film of Bi(0001) on rock salt-structured MgO(110) | r²SCAN+rVV10 with HSE06 band edges | electron barrier height: 3.57 eV
Mn3FeSi4 (R3) | r2SCAN | maximum atomic magnetic moment μ_max: 2.11 μ_B | saturation magnetic polarisation J_s: 0.91 T | absolute spin polarisation at the Fermi level: 53 % | ferromagnetic stabilization energy relative to the lowest competing magnetic order: 55 meV per magnetic atom
Cu6Sn5(001)/Si(100) stack | r²SCAN+rVV10 | shortest interatomic distance across the interface: 2.32 Å | interfacial dipole: -0.326 eV
zinc-blende BN(110)/AlGaAs2(100) [zincblende (110)] heterointerface, lattice match 2 | r²SCAN+rVV10 with HSE06 band edges | valence band lineup (film measured from the substrate): -2.38 eV | conduction band lineup (film measured from the substrate): 1.66 eV
Cmcm TaB(010) on R-3 BaSnF6(10-10) | r²SCAN+rVV10 | shortest interatomic distance across the interface: 1.93 Å | interfacial dipole: 0.465 eV
V2B3(010)/AlGaN2(010) [wurtzite (10-10)] stack | r²SCAN+rVV10 | shortest interatomic distance across the interface: 1.99 Å | interfacial dipole: -0.470 eV
GaSb/Mg0.0625Cd0.9375Se heterojunction, pseudomorphic on GaSb(110) | HSE06 + SOC | valence band lineup (first layer measured from the second layer): 1.55 eV | calculated E_g(first layer): 0.593 eV | calculated E_g(second layer): 1.50 eV
MgSb2O6(100) with a rock-salt NbN(100) overlayer | r²SCAN+rVV10 with HSE06 band edges (remark: this method failed a lab check: a barrier's change between two metals on one substrate) | electron barrier height: -0.177 eV | hole barrier height: 3.45 eV